DFT results

At the HSE level, Ba3GeN3H (P-6m2) shows a magnetic moment of 0.00 μB per atom.

According to HSE, Ca$_{3}$Mg$_{3}$Ge$_{2}$S$_{8}$ (R3m) has a magnetic moment of 0.00 μB per atom.

At the vdW-DF3-opt2 level, β-InSe (P63/mmc) shows a magnetic moment of 0.00 μB per atom.

At the r²SCAN+rVV10 level, LiBaHfO$_{2}$N (Cmcm) shows a magnetic moment of 0.00 μB per atom.

At the r²SCAN+rVV10 level, PbBrCl$_{3}$ (C2/m) shows a magnetic moment of 0.00 μB per atom.

According to r²SCAN, NaLi$_{2}$VO$_{4}$ (I-42m) has a magnetic moment of 0.00 μB per atom.

At the r²SCAN level, Mg2Ga5 (I4/mmm) shows a magnetic moment of 0.00 μB per atom.

At the r²SCAN+rVV10 level, LiLa$_{2}$O$_{2}$(PO$_{4}$) (P2/c) shows a magnetic moment of 0.00 μB per atom.

According to r²SCAN+rVV10, Rb$_{2}$MoSe$_{4}$ (Pnma) has a magnetic moment of 0.00 μB per atom.

According to r²SCAN, CeCo12B6 (R-3m, #166) has a magnetic moment of 0.47 μB per atom. Measurements on it find a saturation moment per atom of 0.24 μB (4 K, at 2 T).

According to optB86b-vdW, YCuCl (P-3m1) has a magnetic moment of 0.00 μB per atom.

At the r²SCAN level, ThSe (Cmcm) shows a magnetic moment of 0.00 μB per atom.

According to GGA-PBE, Li$_{8}$OF$_{3}$ (R-3m) has a magnetic moment of 0.00 μB per atom.

According to r²SCAN, CaNi$_{2}$Si$_{2}$ (I4/mmm) has a magnetic moment of 0.00 μB per atom.

At the r²SCAN+rVV10 level, K3PtAu2 (Cmcm) shows a magnetic moment of 0.00 μB per atom.

At the r²SCAN+rVV10 level, Na$_{2}$Zn$_{2}$AsP (P-6m2) shows a magnetic moment of 0.00 μB per atom.